DFT-r2SCAN gives Ti3MoGe2 (P2/m, #10) a cell volume per atom of 15.5 Å³/atom.